Computed values

When hexagonal C4 Nb1 Ta2 W1 (space group P-6m2, hexagonal) (-2% biaxial strain parallel to (0001)) is calculated with SCAN, the calculated VBM–CBM gap is 0.0 eV.